Calculated properties

Calculations on Y$_{3}$Sc$_{2}$AlN$_{6}$ (space group Cm) (under biaxial strain of -0.8% in the (100) plane) with r2SCAN yield a longest distance from Sc to its first shell of neighbours of 2.450 Å and a strain normal to the (100) plane of 0.673 %.